{"formula": "clean (100) surface of silicon with p(2×2) ordering of buckled dimers", "case": "surface Si atom (bonded to 3 Si, and to O of the adsorbate; 0.3 Å below the adsorbate-free surface's top heavy atom) beside reacted CF3COOH (split into C2F3O2 (on Si) and H (on Si)), coverage 0.85 per nm²", "xc": "r2SCAN ΔSCF on r2SCAN+rVV10 geometries", "remark": "other products may be lower", "E_B(Si 2p3/2) (adsorbate-free surface E_vac = 0, calibrated to one experimental line) [eV]": 105.18, "Si 2p3/2 chemical shift referenced to the substrate's own Si 2p3/2 line [eV]": 0.93, "Si 2p3/2 CLS in the initial-state approximation, relative to the substrate peak [eV]": 0.79, "final-state term of ΔE_B(Si 2p3/2) relative to the substrate peak [eV]": 0.14}
{"formula": "amorphous SiO2 with 4.1 OH per nm²", "case": "Si atom (in C2H6Si; bonded to 2 C, and to 2 O of the surface) of the adsorbed product of the step O-H* + O-SiMe2(NMe2)* → (O)2SiMe2* + HNMe2 (earlier: SiMe2(NMe2)2 binds at O-H and loses NMe2 as HNMe2), coverage 0.69 per nm²", "xc": "PBEsol ΔSCF on r2SCAN+rVV10 geometries", "remark": "its lab check passed, but had no case like this; one small patch, and a learned potential made the glass; the surface is metastable, as it has a lower form; the product may have lower forms", "E_B(Si 2p3/2) (adsorbate-free surface E_vac = 0, calibrated to one experimental line) [eV]": 107.54, "Si 2p3/2 chemical shift referenced to the substrate's own Si 2p3/2 line [eV]": -1.05}